Calculated properties

Crystal	Symmetry	System	Functional	Remark	Formation enthalpy [eV]
Ti2Mo2CN	I-4m2	neutral Mo interstitial, 30-atom cell, from the pure elements	r2SCAN	doubtful: it includes the strain energy of another functional's geometry	3.30
orthorhombic platinum silicide	Pnma, orthorhombic	neutral Pt vacancy, 32-atom cell, Pt-rich	PBEsol	-	1.83
CaMgTe2	P3m1, trigonal	neutral Ca on the Mg site, under +1.2% of biaxial strain in the (0001) plane, 36-atom cell, from the pure elements	PBEsol	-	-1.27
Ti2CN	P4/mmm	neutral N vacancy, 32-atom cell, from the pure elements	r2SCAN	doubtful: it includes the strain energy of another functional's geometry	3.21
AlGaF6	P4/mmm	neutral Al vacancy, 32-atom cell, from the pure elements	PBEsol	-	17.48
InGaAl2O6	R3	neutral In-on-Ga antisite, 40-atom cell, from the pure elements	PBE	-	1.01
B20 osmium monosilicide	-	neutral Si vacancy, 32-atom cell, Si-rich	PBEsol	-	2.82
GaAl2N3	P3m1	neutral Al vacancy (site 2 of 2), 24-atom cell, from the pure elements	revPBE	doubtful: it includes the strain energy of another functional's geometry	8.51
NaLiNb2O6	R3, rhombohedral	neutral O vacancy (4-fold site), 40-atom cell, from the pure elements	PBEsol	-	5.90
Ge3Si	R3m	neutral Ge-on-Si antisite, 28-atom cell, Ge-rich	LDA	doubtful: it includes the strain energy of another functional's geometry	-0.02
AlB3N2P2	Cm, monoclinic	neutral B vacancy (site 1 of 3), 32-atom cell, from the pure elements	MACE-MPA-0+D3(BJ) (machine-learned potential)	-	1.45
Sn2Si3Ge5	I-4m2, tetragonal	neutral Sn vacancy, 30-atom cell, from the pure elements	MACE-MPA-0 (machine-learned potential)	-	1.27
fluorite-type CoSi2	Fm-3m	neutral Co-on-Si antisite, 48-atom cell, Si-rich	SevenNet-l3i5 (machine-learned potential)	-	2.62
TaMoSe4	Cm, monoclinic	neutral Se vacancy (site 1 of 4), 36-atom cell, from the pure elements	LDA	doubtful: it includes the strain energy of another functional's geometry	3.07
Mo4S3Te5	Cm, monoclinic	neutral interstitial Te, 24-atom cell, from the pure elements	rVV10	-	2.88
HfTiGa4	I-4m2, tetragonal	neutral Hf vacancy, 24-atom cell, from the pure elements	PBEsol	-	2.15